First-principles data

Crystal; Symmetry; Case; Method; Remark; net magnetic moment μ [μB per atom]
Al3Mn4Ta; P4/mmm, #123; (110) face, 10.6 Å thick film; r2SCAN; -; 1.44
Co3Ni5; Cmmm; -; PBEsol; -; 1.02
HoPO4; I41/amd; (110) surface, 4.9 Å film; r2SCAN; -; 0.67
Ni2PtFe; I4/mmm, #139; (100) face, 5.5 Å thick film; BEEF-vdW; -; 1.21
RuCo2Ni3Al6; P2/m; (100) surface, 18.1 Å film; BLYP; -; 0.03
Co3Pd; Pm-3m; -; AM05; -; 1.39
Co5Cr; Cm, #8; (010) face, 6.2 Å thick film; r2SCAN; doubtful: the cells may be in different spin or electronic states, so their differences needn't come from the stated change; 2.12
IrScLu5O12; P1, #1; -; HSE06; -; 0.16